DFT results

## Ni2Rh9Pt intermetallic [P4/mmm, tetragonal]
DFT-r2SCAN results
electrons per atom (filled shells, Ni 3d): 8.7
band centre from the Fermi level (filled shells, Ni 3d): -2.27 eV
electrons per atom (filled shells, Rh 4d): 8.2
band centre from the Fermi level (filled shells, Rh 4d): -3.02 eV
electrons per atom (filled shells, Pt 5d): 8.8
band centre from the Fermi level (filled shells, Pt 5d): -4.07 eV

## SrAg2TiS4 [I222]
DFT-r2SCAN results
electrons per atom (filled shells, Ag 4d): 9.8
band centre from the valence band top (filled shells, Ag 4d): -4.60 eV
electrons per atom (filled shells, Ti 3d): 2.6
band centre from the valence band top (filled shells, Ti 3d): -3.72 eV
electrons per atom (filled shells, S 3p): 4.9
band centre from the valence band top (filled shells, S 3p): -3.79 eV

## Ag2MoTe4O12 [C2/c]
DFT-r2SCAN results
electrons per atom (filled shells, Ag 4d): 9.9
band centre from the valence band top (filled shells, Ag 4d): -1.12 eV
electrons per atom (filled shells, Mo 4d): 3.4
band centre from the valence band top (filled shells, Mo 4d): -4.90 eV
electrons per atom (filled shells, Te 5s): 1.4
band centre from the valence band top (filled shells, Te 5s): -8.51 eV

## Ba2Pt4Zn3Sn intermetallic [P-4m2, tetragonal]
DFT-r2SCAN results
electrons per atom (filled shells, Ba 5p): 6.0
band centre from the Fermi level (filled shells, Ba 5p): -13.29 eV
electrons per atom (filled shells, Pt 5d): 9.3
band centre from the Fermi level (filled shells, Pt 5d): -3.05 eV
electrons per atom (filled shells, Zn 3d): 10
band centre from the Fermi level (filled shells, Zn 3d): -7.21 eV

## Ba6Pd2I3Br [C2/m]
r²SCAN+rVV10 results
electrons per atom (filled shells, Br 4p): 5.8
band centre from the Fermi level (filled shells, Br 4p): -6.12 eV

## Sr3PdAu2 intermetallic [Cmmm, orthorhombic]
DFT-r2SCAN results
electrons per atom (filled shells, Pd 4d): 9.7
band centre from the Fermi level (filled shells, Pd 4d): -2.60 eV
electrons per atom (filled shells, Au 5d): 9.9
band centre from the Fermi level (filled shells, Au 5d): -4.69 eV

## FrCeAgS3 [Cmcm]
r²SCAN+rVV10 results
electrons per atom (filled shells, Ag 4d): 9.8
band centre from the valence band top (filled shells, Ag 4d): -3.53 eV
electrons per atom (filled shells, Ce 5d): 2.2
electrons per atom (filled shells, Ce 4f): 1.0
band centre from the valence band top (filled shells, Ce 4f): -0.79 eV
electrons per atom (filled shells, S 3p): 4.7

## Y3CoIn intermetallic [P-1, triclinic]
DFT-r2SCAN results
electrons per atom (filled shells, Y 4d): 2.0
band centre from the Fermi level (filled shells, Y 4d): -1.52 eV
electrons per atom (filled shells, Co 3d): 7.9
band centre from the Fermi level (filled shells, Co 3d): -2.05 eV
electrons per atom (filled shells, In 5s): 1.2
band centre from the Fermi level (filled shells, In 5s): -5.62 eV

## Sr2Pt4ZnGa3 intermetallic [P-4m2, tetragonal]
DFT-r2SCAN results
electrons per atom (filled shells, Pt 5d): 9.2
band centre from the Fermi level (filled shells, Pt 5d): -3.48 eV
electrons per atom (filled shells, Zn 3d): 10
band centre from the Fermi level (filled shells, Zn 3d): -7.39 eV
electrons per atom (filled shells, Ga 4s): 1.4
band centre from the Fermi level (filled shells, Ga 4s): -6.83 eV

## NbVWRu [F-43m]
DFT-r2SCAN results
electrons per atom (filled shells, Ru 4d): 7.2
band centre from the Fermi level (filled shells, Ru 4d): -3.37 eV

## Li2YAsO [P4/mmm, tetragonal]
DFT-r2SCAN results
electrons per atom (filled shells, Y 4d): 1.8
band centre from the valence band top (filled shells, Y 4d): -3.04 eV
electrons per atom (filled shells, As 4s): 1.5
band centre from the valence band top (filled shells, As 4s): -10.00 eV
electrons per atom (filled shells, As 4p): 4.2
band centre from the valence band top (filled shells, As 4p): -1.82 eV

## FeW3(PO4)6 [P1]
r²SCAN+U results
electrons per atom (filled shells, Fe 3d): 5.5
band centre from the valence band top (filled shells, Fe 3d): -7.02 eV
electrons per atom (filled shells, W 5d): 3.2
band centre from the valence band top (filled shells, W 5d): -5.72 eV
electrons per atom (filled shells, P 3p): 1.0
band centre from the valence band top (filled shells, P 3p): -6.95 eV

## BaPd2Zn9 intermetallic [I41/amd, tetragonal]
DFT-r2SCAN results
electrons per atom (filled shells, Ba 5p): 6.0
band centre from the Fermi level (filled shells, Ba 5p): -13.42 eV
electrons per atom (filled shells, Pd 4d): 9.6
band centre from the Fermi level (filled shells, Pd 4d): -3.36 eV
electrons per atom (filled shells, Zn 3d): 10
band centre from the Fermi level (filled shells, Zn 3d): -7.46 eV

## NiThI [C2/m]
r²SCAN+rVV10 results
electrons per atom (filled shells, Ni 3d): 8.8
band centre from the Fermi level (filled shells, Ni 3d): -2.25 eV
electrons per atom (filled shells, Th 6d): 2.8
band centre from the Fermi level (filled shells, Th 6d): -2.79 eV
electrons per atom (filled shells, Th 5f): 0.5
band centre from the Fermi level (filled shells, Th 5f): -2.23 eV

## yttrium rhodium selenide (Y3RhSe2) [Immm, orthorhombic]
DFT-r2SCAN results
electrons per atom (filled shells, Y 4d): 2.0
band centre from the Fermi level (filled shells, Y 4d): -2.97 eV
electrons per atom (filled shells, Rh 4d): 8.5
band centre from the Fermi level (filled shells, Rh 4d): -2.52 eV
electrons per atom (filled shells, Se 4p): 4.7
band centre from the Fermi level (filled shells, Se 4p): -4.42 eV

## C17H9F4N [P-1]
r²SCAN+rVV10 results
electrons per atom (filled shells, F 2p): 5.2
band centre from the valence band top (filled shells, F 2p): -6.42 eV

## La2NiPd3Ga4 intermetallic [P-4m2, tetragonal]
DFT-r2SCAN results
electrons per atom (filled shells, Pd 4d): 9.2
band centre from the Fermi level (filled shells, Pd 4d): -3.56 eV
electrons per atom (filled shells, Ga 4s): 1.2
band centre from the Fermi level (filled shells, Ga 4s): -6.59 eV
electrons per atom (filled shells, Ga 4p): 2.1
band centre from the Fermi level (filled shells, Ga 4p): -2.66 eV

## YZrAu2 intermetallic [Amm2, orthorhombic]
DFT-r2SCAN results
electrons per atom (filled shells, Y 4d): 2.2
band centre from the Fermi level (filled shells, Y 4d): -2.75 eV
electrons per atom (filled shells, Zr 4d): 3.0
band centre from the Fermi level (filled shells, Zr 4d): -2.15 eV
electrons per atom (filled shells, Au 5d): 9.5
band centre from the Fermi level (filled shells, Au 5d): -5.45 eV

## bismuth telluride (Bi4Te3) [R-3m, rhombohedral]
r²SCAN+rVV10 results
electrons per atom (filled shells, Te 5p): 4.3
band centre from the Fermi level (filled shells, Te 5p): -3.02 eV

## MnPd14Bi intermetallic [P4/mmm, tetragonal]
DFT-r2SCAN results
electrons per atom (filled shells, Mn 3d): 5.4
band centre from the Fermi level (filled shells, Mn 3d): -2.99 eV
electrons per atom (filled shells, Pd 4d): 9.3
band centre from the Fermi level (filled shells, Pd 4d): -2.50 eV
electrons per atom (filled shells, Bi 6s): 1.6
band centre from the Fermi level (filled shells, Bi 6s): -11.68 eV

## 6H-BaCrO3 [P63/mmc]
r²SCAN+U results
electrons per atom (filled shells, Ba 5p): 5.9
band centre from the Fermi level (filled shells, Ba 5p): -10.98 eV
electrons per atom (filled shells, Cr 3d): 4.0
band centre from the Fermi level (filled shells, Cr 3d): -3.32 eV
electrons per atom (filled shells, O 2p): 5.0
band centre from the Fermi level (filled shells, O 2p): -3.03 eV

## K2TiTeS2 [Cmcm, orthorhombic]
r²SCAN+rVV10 results
electrons per atom (filled shells, Te 5p): 4.8
band centre from the valence band top (filled shells, Te 5p): -1.33 eV
electrons per atom (filled shells, S 3p): 4.9
band centre from the valence band top (filled shells, S 3p): -2.63 eV

## C6H10O2S [Pnma, orthorhombic]
r²SCAN+rVV10 results
electrons per atom (filled shells, S 3p): 1.8
band centre from the valence band top (filled shells, S 3p): -5.87 eV

## DyHg2 [P6/mmm]
DFT-r2SCAN results
electrons per atom (filled shells, Dy 5d): 2.5
band centre from the Fermi level (filled shells, Dy 5d): -2.34 eV
electrons per atom (filled shells, Hg 5d): 9.9
band centre from the Fermi level (filled shells, Hg 5d): -7.91 eV